Q: What does r²SCAN give for monoclinic Rb2K(CO3)F (C2)?
A: The volume is 17.8 Å³ per atom.

Task: estimate the r2SCAN+rVV10 result for tetragonal Tl2SnSe5 (I4/mcm).
Answer: volume 27.4 Å³ per atom